{"formula": "a free-standing (001) film of 2 cation layers cut from polar orthorhombic (Pca21) Hf0.5Zr0.5O2", "case": "polar axis c, Hf and Zr in alternate planes, with 2 H2O taken up on each face and 1 × (H⁺ taken off on the positive face and H⁺ added on the negative face) per 26 Å² cell", "xc": "PBEsol on r2SCAN+rVV10 geometries", "remark": "not checked against measurements; sensitive to the arrangement of H", "vacuum level on the side the polarization points toward minus that on the opposite side [eV]": -0.18}
{"formula": "slab model of the orthorhombic Pca21 ZrO₂ (101) surface (free-standing, 8 cation layers)", "case": "c as the polar axis, unpassivated", "xc": "r2SCAN+rVV10", "remark": "not checked against measurements; it may have no barrier to the lower form; only metastable", "vacuum level on the side the polarization points toward minus that on the opposite side [eV]": -1.68}
{"formula": "a free-standing (101) film of 8 cation layers cut from polar orthorhombic (Pca21) HfO2", "case": "polar axis c, bare", "xc": "r2SCAN+rVV10", "remark": "not checked against measurements; it may have no barrier to the lower form; only metastable", "vacuum level on the side the polarization points toward minus that on the opposite side [eV]": -2.63}
{"formula": "(0001) slab in vacuum with 6 cation layers cleaved from bulk wurtzite ZnO (space group P6_3mc)", "case": "2×2 supercell, 2 NH₂⁻ adsorbed on the positive surface and as many H⁺ on the negative surface per 36 Å² cell", "xc": "r2SCAN on r2SCAN+rVV10 geometries", "remark": "not checked against measurements; sensitive to the arrangement of H", "vacuum level on the side the polarization points toward minus that on the opposite side [eV]": -0.19}
{"formula": "(0001) slab in vacuum with 3 cation layers cleaved from bulk wurtzite GaN (space group P6_3mc)", "case": "2×2 in-plane cell, positive termination decorated with F⁻ and negative termination with H⁺, 3 of each per 35 Å²", "xc": "r2SCAN on r2SCAN+rVV10 geometries", "remark": "not checked against measurements; sensitive to the arrangement of H", "vacuum level on the side the polarization points toward minus that on the opposite side [eV]": 3.14}
{"formula": "a free-standing (0001) film of 6 cation layers cut from wurtzite (P63mc) AlN", "case": "bare", "xc": "PBEsol on r2SCAN+rVV10 geometries", "remark": "not checked against measurements; unsure, as the film's gap is nearly or fully closed in r2SCAN+rVV10; it may have no barrier to the lower form; only metastable", "vacuum level on the side the polarization points toward minus that on the opposite side [eV]": -1.85}